Calculated properties

compound; symmetry; system; functional; remark; result
methyl-terminated amorphous SiO₂ with residual OH (2.8 Si-CH₃ and 1.4 OH per nm²), a model of SiOCH; -; reaction O-H* + benzaldehyde → O-(benzaldehyde·H)*, surface cell area 1.45 nm², p = 10 Pa; transition-state theory on ωB97M-V//r2SCAN+rVV10; "r2SCAN+rVV10 missed its lab check on sticking probabilities; a lower, reacted state exists; one patch of a glass that a learned potential made; the slab may have a lower form"; "Arrhenius E_a of the reaction from the adsorbed state at 250 °C 1.74 eV; base-10 logarithm of the unimolecular rate constant from the adsorbed state in s⁻¹ at 250 °C -4.6; lg(k_rev/s⁻¹), T = 250 °C -1.3; base-10 logarithm of the per-site forward rate in s⁻¹ at 250 °C, assuming no reverse reaction -10.4"
underdense amorphous InGaZnO₄ of density 5.24 g/cm³; -; "O atom (bonded to 2 Ga and 2 Zn; 3.72 Å from the defect) at interstitial H (charge +1; as a hydroxyl; nearest metals Ga at 2.4 Å, Zn at 2.4 Å, In at 3.1 Å, Ga at 3.3 Å and Ga at 3.3 Å)"; HSE06 on r2SCAN geometries; "such values missed their lab check; a learned potential made the glass"; ¹⁷O NMR quadrupolar coupling parameter C_Q 3.85 MHz
reaction CH3OH* → CH3* + OH* on Ru(0001) precovered with 1.3 (EtCp) per nm²; -; slab cell with a surface area of 1.59 nm²; harmonic transition-state theory on rev-vdW-DF2; "this method missed its lab check on clean surfaces' barriers; only an estimate, as no saddle converged"; "log10(k_f/s⁻¹) at 200 °C 0.1; log10(k_f/s⁻¹) at 300 °C 2.4; log10(k_f/s⁻¹) at 400 °C 3.9; lg(k_rev/s⁻¹) at 300 °C, site-normalised, unit coverages -5.5; log10 of the reactive uptake coefficient at 300 °C, excluding site blocking by the layer -8.3"
Ir(CH2CHCH2)(CO)3 adsorbed on Ir(111); -; -; detailed balance with unit sticking on rev-vdW-DF2; "this method missed its lab check on binding energies; a bond is so stretched that an adsorbate may be little more than its pieces; a ligand is bound by another atom than usual; some starts fell apart, so it may be short-lived"; "log10 k_des(200 °C) in s⁻¹ -20.9; log10 k_des(300 °C) in s⁻¹ -13.8; log10 k_des(400 °C) in s⁻¹ -8.8"
5-layer stack of WSe2 in AbA BcB CbC BcB AbA stacking; -; stacking listed bottom to top, anions in uppercase; rev-vdW-DF2; not checked against measurements; "separation of the closest atomic planes of layers 1 and 2 (numbered bottom to top) 3.185 Å; separation of the closest atomic planes of layers 2 and 3 (numbered bottom to top) 3.177 Å; separation of the closest atomic planes of layers 3 and 4 (numbered bottom to top) 3.177 Å; separation of the closest atomic planes of layers 4 and 5 (numbered bottom to top) 3.185 Å"
adsorbate-free Ag(111) surface; -; ordered monolayer of the carboxylic acid C5H10O2 (R-COOH → RCOO* + ½ H2, R = butyl), molecular coverage 3.97 nm⁻², 2 per periodic cell; optB88-vdW on rev-vdW-DF2 geometries; "not checked against measurements; noisy by about 0.05 eV"; work function of the surface without the monolayer 4.81 eV
Σ19 (116)[1-10] symmetric tilt bicrystal of bcc Mo with Mn at the grain boundary; -; Mo-site substitution, solute areal density 3.27 nm⁻²; r2SCAN meta-GGA; -; "minimum Mn–Mo separation 2.43 Å; Bader charge q_B of the Mn impurity -0.21 e; normal expansion relative to the clean grain boundary -0.24 Å"
a-In-Zn-O (cation ratio In:Zn = 1:2); -; "In atom (neighbours O at 2.04, 2.08, 2.19, 2.19 and 2.24 Å; nearest metal Zn at 3.03 Å; 2.77 Å from the defect) at interstitial H (charge +1; as a hydroxyl; nearest metals Zn at 2.5 Å, In at 2.5 Å, In at 2.7 Å, In at 2.7 Å and In at 2.8 Å)"; r2SCAN meta-GGA; "such values missed their lab check, which had only other elements; a learned potential made the glass"; "¹¹⁵In quadrupolar coupling constant C_Q -275 MHz; asymmetry parameter of the nuclear quadrupole interaction 0.72"
amorphous Ga-Zn oxide (Ga:Zn = 1:5); -; Zn atom (bonded to 5 O at 2.05 to 2.18 Å), defect-free, quenched sample 1; r2SCAN with semicore states; "such values missed their lab check; a learned potential made the glass"; ⁶⁷Zn C_Q 16.2 MHz
cleavage of adsorbed SiF₂I₂ into adsorbed SiFI₂ and one F adatom on the Si-terminated (021) face of TiSi₂ in the C49 structure (lattice constants ordered a < c < b); -; -; harmonic transition-state theory on rev-vdW-DF2; "this method missed its lab check on barriers; the path may rise further; only an estimate, as no saddle converged"; "log10(k_f/s⁻¹) at 200 °C 6.3; log10(k_f/s⁻¹) at 300 °C 7.3; log10(k_f/s⁻¹) at 400 °C 8.1; lg(k_rev/s⁻¹) at 300 °C, site-normalised, unit coverages 1.8; log₁₀ of the surface reaction probability per collision from the gas phase at 300 °C -6.3"
Si(100) 2×1 with both atoms of every dimer bearing one H; -; etch step (*Si)2(*SiH)SiH + HF(g) + H2O(g) → (*Si)2(*SiH)SiF + H2(g) + H2O(g) (HF replacing H, with H2O as the proton's relay), 1.18 nm² slab cell; transition-state theory on r2SCAN+rVV10; this method missed its lab check on barriers; "log10 of the kinetic constant in s⁻¹ for the adsorbed molecule passing over the barrier at 25 °C -5.1; log10 of the kinetic constant in s⁻¹ for the adsorbed molecule passing over the barrier at 250 °C 2.1; log10 of the kinetic constant in s⁻¹ for the adsorbed molecule passing over the barrier at 600 °C 5.9"
polar orthorhombic (Pca21) HfO2 with Sn on 6.25% of the cation sites; -; (111) film at -2% biaxial strain, one quasi-random Hf30Sn2O64 cell, single domain, axis 1 the long one and 3 along the polarization as counted from fluorite; r2SCAN meta-GGA; not checked against measurements; "elastic tensor component C44 100 GPa; elastic tensor component C55 101 GPa; elastic tensor component C66 145 GPa"
the gas-phase dissociative electron attachment e⁻ + c-C3F6O → C2F3O⁻ (SMILES F[C]1OC1(F)F) + CF3; -; parent molecule: hexafluoropropylene oxide; CCSD(T)//ωB97X-D3(BJ); not checked against measurements; thermochemical threshold at 0 K 1.80 eV
hydroxylated monoclinic HfO₂(-111) surface (2.3 terminal OH/nm², 2.3 bridging OH/nm²); -; "surface Hf atom (bonded to 6 O, and to Cl of the adsorbate; 1.6 Å below the adsorbate-free surface's top heavy atom) beside the adsorbed product of the step O-H* + HfCp2Cl2 → O-Hf(C5H5)2Cl* + HCl, θ = 0.76 nm⁻²"; r2SCAN ΔSCF on r2SCAN+rVV10 geometries; "its lab check passed, but had no case like this; the product may have lower forms; less sure for a transition metal in a compound"; "XPS chemical shift of Hf 4f7/2 from the substrate component 0.25 eV; Hf 4f7/2 BE shift from the substrate line (initial-state part only) 0.22 eV; screening component of the substrate-referenced hafnium 4f7/2 binding-energy shift 0.03 eV"
wurtzite AlN with Mg on 4.17% of the cation sites and Sn on 4.17% of the cation sites; -; stress-free, one quasi-random Al44Mg2Sn2N48 cell; r2SCAN+rVV10; -; "ECN(N) 3.9; mean N bond length 1.900 Å"
gaseous VCp2; -; name: bis(cyclopentadienyl)vanadium; r2SCAN-D4//ωB97X-D3(BJ); -; "vertical IP 6.72 eV; adiabatic ionisation potential (AIP) 6.58 eV"
a-TiO₂ substrate with 4.1 OH per nm² after the Ru(PhEt)(Et-chd) precursor has reacted with a surface O-H group to give bound O-Ru(PhEt)(Et-chd·H); -; H2 adsorbed, in-plane cell area 1.46 nm²; r2SCAN+rVV10; "one patch of a glass that a learned potential made; the precursor's own reaction is doubtful"; "change in the cell's dipole moment on adsorption (positive if its positive end points outward) 0.00 e Å; shift in the adsorption energy due to zero-point vibrations 0.05 eV; harmonic entropy change of adsorption, ΔS_ads(250 °C, 1 bar) -69 J/(mol K)"
HfO₂/SiO₂/strained-Si₀.₇₅Ge₀.₂₅(001) stack (Si in-plane lattice parameter); -; "Ge atom (bonded to 2 Si at 2.36 to 2.38 Å, 1 Ge at 2.44 Å and 1 Sb at 2.63 Å; bonded to the added Sb; 1.8 Å into the Si0.75Ge0.25 from the Si0.75Ge0.25/SiO2 interface at the channel's lower face) at a Si dangling bond (backed by two Ge and one O) with Sb in place of the Si (charge 0; at the Si0.75Ge0.25/SiO2 interface at the channel's lower face) in a stack"; HSE06 ΔSCF; "atoms' shifts narrowly missed their lab check; one small model of the interface; the alloy is an ordered stand-in"; shift in the germanium 2p core-electron binding energy from its mean inside the pristine Si₀.₇₅Ge₀.₂₅ -0.01 eV
Cu(111) (clean surface); -; inhibitor layer of 1-hexyne (bound by BuCCH → C6H9* + ½ H2), in-plane cell area 1.48 nm²; RPBE//r2SCAN+rVV10; r2SCAN+rVV10 missed its lab check on layers' densities and losses; saturation density of molecules, until sites are exhausted or further molecules bind over 0.8 eV more weakly than the first 6.1 molecules per nm²
hydroxylated α-Al₂O₃(0001) with 15.3 × 10¹⁴ bridging OH cm⁻², after replacing 5.1 × 10¹⁴ OH cm⁻² by Cl; -; reaction OH(surface) + HCl(g) → Cl(surface) + H2O(g), 1.37 nm² slab cell; RPBE//r2SCAN+rVV10; "not checked against measurements; a rebuilt layer, which a real surface needn't reach"; "mean ΔE_rxn from zero up to this coverage 0.02 eV; ΔE_r averaged over the coverage interval starting at 0.7 nm⁻² and ending at this coverage -0.03 eV"
HCl adsorbed on a free monolayer of h-BN; -; coverage 0.74 per nm², intact; RPBE-D3//r2SCAN+rVV10; not checked against measurements; ΔE_ads (negative means binding) -0.21 eV
Si0.5Ge0.5(100)-(2×1), with one H on each dimer atom; -; "Hf atom (in C4H12HfO4; bonded to 4 O, and to Ge of the surface) of reacted Hf(OMe)4 (inserted into a surface Ge-Si bond), coverage 0.82 per nm²"; r2SCAN+rVV10; "one random arrangement of the alloy; other products may be lower"; "smallest bonded Hf–O distance 1.90 Å; max. Hf-O bond distance 2.29 Å; bond length between adsorbate Hf and surface Ge 2.79 Å; vertical distance above the highest heavy atom of the adsorbate-free surface 2.6 Å"
isolated neutral Ne–Hg diatomic system; -; lowest state found, E(AB) − E(A) − E(B); scalar-relativistic r2SCAN; not checked against measurements; "E_int at R = 1.2 Å 44.05 eV; E_int at R = 1.3 Å 28.80 eV; E_int at R = 1.4 Å 18.98 eV; E_int at R = 1.5 Å 12.63 eV; E_int at R = 1.6 Å 8.481 eV; E_int at R = 1.8 Å 3.929 eV"
Sb dissolved interstitially in amorphous silicon nitride SiN:H with 20% H; -; charge state 0, averaged over cells; DD-PBE0 on r2SCAN geometries; "not checked against measurements; the glass is a bond-switching model; a lower path may be missing"; barrier to diffuse 10 Å from its lowest-energy site 3.98 eV
F/H-terminated AlN(10-10) (one F per surface Al, one H per surface N); -; etch step *AlF + *NH + HCl(g) → *AlF-Cl + *NH-H (HCl splitting its H-Cl bond over AlF and NH), A_cell = 0.93 nm²; transition-state theory on HSE06-D3(BJ)//r2SCAN+rVV10; not checked against measurements; "log10 of the forward rate per vacant site (s⁻¹) from the gas at a reactant partial pressure of 1 Torr and 25 °C -29.2; log10 of the forward rate per vacant site (s⁻¹) from the gas at a reactant partial pressure of 1 Torr and 250 °C -15.9; log10 of the forward rate per vacant site (s⁻¹) from the gas at a reactant partial pressure of 1 Torr and 600 °C -8.7; log base 10 of the per-second reaction rate constant of the adsorbed species at 25 °C -26.5; log base 10 of the per-second reaction rate constant of the adsorbed species at 250 °C -10.4; log base 10 of the per-second reaction rate constant of the adsorbed species at 600 °C -1.9"
gas-phase dissociation SiCl3(Me-amd)⁻ → SiCl3⁻ + Me-amd; -; Me-amd: N,N'-dimethylacetamidinato; ωB97M-V//ωB97X-D3(BJ); not checked against measurements; ΔE_diss(0 K) 1.69 eV
diffusion of the Si vacancy along the coincidence interface of tetragonal WSi2(110) with Ti-terminated TiN(111); -; 4:9 heterointerface supercell, azimuthal angle 0.2°, misfit strain of 1.2% and 0.4% accommodated in TiN; r2SCAN meta-GGA; "this method missed its lab check; an idealized interface"; E_segr vs the same defect in bulk WSi₂ (<0 = bound) -1.14 eV
3C polytype of SiC (F-43m) with tellurium substituting for 6.25% of the carbon at a dopant density of 3.0×10²¹ cm⁻³; -; non-SOC calculation, ordered array of neutral impurities, host at its undoped r2SCAN lattice constants; r2SCAN meta-GGA; not checked against measurements; ratio of free-electron concentration to dopant concentration 2
gas-phase DEA reaction RhOI₂ + e⁻ → RhI₂ + O⁻; -; -; ωB97M-V//ωB97X-D3(BJ); "not checked against measurements; unsure, as CCSD(T) disagrees; a ground state's spin is unsure"; thermochemical threshold at 0 K 1.84 eV
monoclinic zirconium dioxide; P2₁/c; calcium substituting for zirconium, ground-state structure at each charge state q; HSE06 hybrid DFT; "a doubtful state; not checked against measurements"; "defect relaxation volume for q = 0 4.9 Å³; slope of the defect formation energy versus biaxial strain in the (001) plane (tensile positive) for charge state 0 -132 meV/%; formation energy change per unit tensile strain under [100] uniaxial stress, defect charge 0 -39 meV/%"
amorphous In-Ga-Zn oxide (In:Ga:Zn = 2:3:1); -; "Ga atom (bonded to 4 O; 3.37 Å from the defect) at an O vacancy holding one H (charge -1; as H on metal; the missing O was bonded to 1 In and 2 Ga; nearest metals Ga at 2.0 Å, In at 2.1 Å, Ga at 2.2 Å, Ga at 2.6 Å and Ga at 3.4 Å)"; HSE06 on r2SCAN geometries; "such values missed their lab check; a learned potential made the glass; it may ionize in a larger cell; metals trap two of the electrons, and in HSE06 such forms are almost never as stable as charge +1"; C_Q(⁷¹Ga) -9.5 MHz
CH₃C(O)CHC(CH₂)O + O → CH₂C(O)CHC(CH₂)O + OH reaction with all species adsorbed on Rh(111); -; -; harmonic transition-state theory on r2SCAN+rVV10//rev-vdW-DF2; "the same calculation in rev-vdW-DF2 missed its lab check on barriers; the barrier may be too low, as DFT didn't follow the whole path; the slab's lower magnetic state isn't used"; "log10 of the forward rate coefficient in s⁻¹ per surface site at 200 °C, for unit coverages of the reactants 3.3; log10 of the forward rate coefficient in s⁻¹ per surface site at 300 °C, for unit coverages of the reactants 4.8; log10 of the forward rate coefficient in s⁻¹ per surface site at 400 °C, for unit coverages of the reactants 5.8; lg(k_rev/s⁻¹) at 300 °C, site-normalised, unit coverages 3.4"